r²SCAN+rVV10 run on phosphosilicate glass with one P to eight Si (modelled as Si32P4O74), reaction P=O + H2 → P(H)-OH of one molecule with one P=O bond, at one 1.46 Å bond picked for a low transition state, with the attacked P bonded to 4 O, and the double bond's O to 1 P (remark: this method missed its lab check on reaction energies; the glass is a bond-switching model) finished: energy change on reaction, starting from the free gas and the gas-free glass (negative when favoured) = 0.95 eV
PBEsol (partly with r²SCAN force constants) + T-matrix run on Si (silicon), substitutional C atom (C(Si)), neutral (remark: not checked against measurements) finished: ν_res, lowest resonant scattering frequency of phonons, sharp or broad, from phase shifts = 6.5 THz
HSE06 on r²SCAN+rVV10 geometries run on antiparallel bilayer of WGe2N4 in AbBcBbA BaAcAaB stacking, sites lettered from the bottom, anions in capitals (remark: not checked against measurements) finished: calculated band gap = 1.65 eV
r2SCAN run on amorphous In-Ga-Zn-O (In:Ga:Zn = 2:1:1), 14 O atoms (those within 4 Å of the defect) at interstitial H (charge -1; as H on metal; nearest metals In at 1.8 Å, In at 1.9 Å, Zn at 2.7 Å, Zn at 3.0 Å and In at 3.2 Å) (remark: not checked against measurements; a learned potential made the glass; usually not the lowest form at this charge; without the cell's charged background, about 0.2 eV higher per unit of positive charge) finished: mean initial-state ΔEB(O 1s) relative to the same atoms with no defect = 0.01 eV
PBEsol on r²SCAN geometries run on O/W(110) (2×1), θ = 0.5 ML, threefold-hollow adsorption, recoil ejection of O from the surface, kick 25° from the outward normal at a random open azimuth to the O atom, which has 3 O-W bonds to the surface and is outermost, 1.13 nm² cell at 0 K (remark: the same calculation in r2SCAN missed its lab check on differences between elements' cohesive energies) finished: ΔE for removal of neutral O to infinity (all atoms frozen) = 7.95 eV
r2SCAN run on Co (cobalt) [Fm-3m, #225], pair of substitutional manganese (replacing cobalt) and interstitial oxygen atoms, 108-site supercell (remark: not checked against measurements; r2SCAN overstates cobalt's moment; the functionals find different magnetic states) finished: Eb of the most stable configuration found (Eb > 0 for attraction) = 0.287 eV
HSE06 run on ordered Hf0.5Zr0.5O2 [Pc, #7], La-La pair (La(Zr)–La(Zr)), polar orthorhombic phase, Hf and Zr in alternate (001) planes, charge -1, spin 1/2, about C1 symmetry, nucleus: Zr with 7 O at 2.02 to 2.28 Å, 2.12 Å from the atom with the most spin (remark: this charge is never the stable one; the isotropic part is numerically unsure by about 3 MHz; the isotropic part lacks core polarization) finished: smallest-magnitude principal value of the ⁹¹Zr hyperfine tensor = 14.3 MHz, zirconium-91 principal hyperfine coupling (intermediate in magnitude) = 15.8 MHz, ⁹¹Zr principal hyperfine coupling constant of largest magnitude = 16.9 MHz
PBEsol on rescaled r²SCAN geometries run on NiSi (nickel monosilicide) [Pnma, #62], F-O pair (F off-centre on a vacant Si site and O off-centre on a vacant Ni site), MnP type structure, 96-site supercell (remark: not checked against measurements; may include binding to the vacancies beside the guests; the two sharing one site, which wasn't tried, may be lower; the interaction reaches far, so further shells and periodic images may matter) finished: Eb of the most stable configuration found (Eb > 0 for attraction) = 0.963 eV